ordered Hf0.25Zr0.25Ti0.5NiGe (Pm, No. 6), +2.25% shear deformation between [010] and [001]
functional: HSE06
lowest optical phonon frequency at Γ (imaginary shown as negative): 113.9 cm^-1